r2SCAN+rVV10 predicts that monoclinic (P21/c) Hf0.5Zr0.5O2 with Gd on 12.5% of the cation sites and F on 6.25% of the anion sites (stress-free, one quasi-random Hf14Zr14Gd4O60F4 cell) has an average Bader charge of Gd of 2.22 e, an average Bader charge of Hf of 2.72 e, an average Bader charge of Zr of 2.68 e, an average Bader charge of O of -1.36 e and an average Bader charge of F of -0.81 e. r2SCAN+rVV10 predicts that Gd-doped antipolar orthorhombic Pbca ZrO2 with 12.5% Gd on the cation sites and 3.12% charge-compensating O vacancies on the O sites (in-plane lattice fixed to the polar phase's (111) plane at +2% biaxial strain, most stable orientation of this phase, one Zr28Gd4O62 special quasirandom structure) has an average Bader charge of Gd of 2.21 e, an average Bader charge of Zr of 2.68 e and an average Bader charge of O of -1.35 e.